Simulation summary

We ran r2SCAN on Pt12Ag3Sn [P4/mmm] and found that its formation energy per atom is -0.1 eV atom⁻¹.
We ran PBEsol on rhombohedral RbGeCl3 (rubidium germanium trichloride) [R-3] and found that its formation energy per atom is -1.3 eV atom⁻¹.
When monoclinic HfPt2SSe5 [Cm] is calculated with r²SCAN+D3(BJ), the formation energy per atom is -0.8 eV atom⁻¹.
When triclinic Al6HfSc2Zr3 [P1] is calculated with PBEsol (remark: doubtful: it relaxed to a cell whose proportions differ from the given one's by over 8%), the formation energy per atom is -0.4 eV atom⁻¹.